First-principles data

Within rev-vdW-DF2//r²SCAN+rVV10, the reaction SiCl4(g) + H* → SiCl3* + HCl(g) (exchange with a surface group; the two bonds swap partners) at a surface Si atom that is rebonded to a step on stepped H-covered Si(001)-(2×1) with SB steps of the rebonded type (4.73 nm² cell) (remark: not checked against measurements; a lower path may exist) is found to have an activation energy from the adsorbed state of 1.79 eV, an apparent barrier referenced to separated reactants of 1.43 eV, an Ea,rev (from adsorbed products) of 1.40 eV and a maximum uphill energy along the full pathway through desorption, from any state to any later one of 1.79 eV.
Within rev-vdW-DF2//r²SCAN+rVV10, the etch step (*O)3SiCl + HCl(g) + H2O(g) → (*O)2SiCl2 + *OH + H2O(g) (HCl breaking the Si-O back bond, with H2O as the proton's relay) on amorphous SiO2 slab terminated with OH at an areal density of 4.1 nm⁻² (at the Si that starts bonded to O at 1.60, O at 1.62, O at 1.64 and Cl at 2.04 Å, whose 1.64 Å bond breaks, 1.45 nm² cell) (remark: r2SCAN+rVV10 missed its lab check on barriers; one patch of a glass that a learned potential made; one site of one small amorphous model; the reference surface relaxed to a lower form; the surface is metastable, as it has a lower form) is found to have an activation energy from the adsorbed state of 1.03 eV, a ΔE‡ measured from the separated reactants of -0.01 eV and an Ea,rev (from adsorbed products) of 1.65 eV.